Calculated properties

* non-crystalline SiO₂ with 4.1 surface OH groups per square nanometer, reaction MoOF4 → MoOF3* + F* at a full inhibitor layer of bis(dimethylamino)dimethylsilane (bound by SiMe2(NMe2)2 + H* → SiC4H12N* + C2H7N; 2.1 per nm²), 1.45 nm² cell, gas at 10 Pa: transition-state theory on r²SCAN+rVV10 (remark: not checked against measurements; a product has no bond to the surface, and might desorb; from a constrained structure, not a true saddle; one patch of a glass that a learned potential made; the product can fall back, so it assumes a further step that takes 1 s; the slab has a lower form; with estimated vibrations) lg(r_net / s⁻¹) per site, competing pathways excluded, T = 250 °C -7.0, lg(r_net / s⁻¹) per site, competing pathways excluded, T = 400 °C -8.3, lg(r_net / s⁻¹) per site, competing pathways excluded, T = 550 °C -9.3
* non-crystalline Si₃N₄ with 4.3 surface NH₂ and 4.3 surface NH per square nanometer, reaction N-H* + Hf(NO3)4 → N-Hf(NO3)3* + HNO3 at a full inhibitor layer of acetylacetone (enol) (bound by Hacac + NH2* → C5H7O2* + NH3; 3.4 per nm²), 1.16 nm² cell, gas at 10 Pa: transition-state theory on optB88-vdW//r²SCAN+rVV10 (remark: not checked against measurements; from a constrained structure, not a true saddle; its edge-sharing tetrahedra may be unusually reactive; one patch of a glass that a learned potential made; the final products' energy is unknown; the slab has a lower form; with estimated vibrations) lg(r_net / s⁻¹) per site, competing pathways excluded, T = 150 °C -49.5, lg(r_net / s⁻¹) per site, competing pathways excluded, T = 250 °C -38.5, lg(r_net / s⁻¹) per site, competing pathways excluded, T = 350 °C -32.8